- (10-11) rhombohedral ferric oxide surface [R-3c, #167], slab thickness = 7.8 Å: BEEF-vdW work function 5.48 eV [measured: Fe2O3 (γ, spinel type, Fd-3m): work function = 3.9 eV]
- (110) Heusler Pd2MgSb surface, slab thickness = 6.8 Å: DFT (r2SCAN) work function 4.45 eV
- (100) tetragonal UPS surface [P4/nmm, #129], slab thickness = 9.3 Å: PBEsol+SOC (remark: doubtful) work function 3.66 eV
- (110) cubic AlNiIrZr surface [F-43m, #216], slab thickness = 6.6 Å: BEEF-vdW work function 4.24 eV
- (110) cubic ZnAgPtSc surface [F-43m, #216], slab thickness = 4.5 Å: DFT-LDA work function 3.86 eV
- chromium monogermanide, (10-10) thin film, approximately 12 Å thick, with Pb on the outermost Ge sites: DFT-LDA (remark: doubtful) work function 4.39 eV
- Zr2Ge [P-62m], (10-10) surface, 19.2 Å film: optB86b-vdW work function 3.83 eV
- Ca5ZnIn4 [P4/mmm], (110) surface, 10.7 Å film: DFT (PBEsol) (remark: doubtful: the cells may differ in a second way, such as a distortion that only some of them made, so their differences needn't come from the stated change) work function 3.18 eV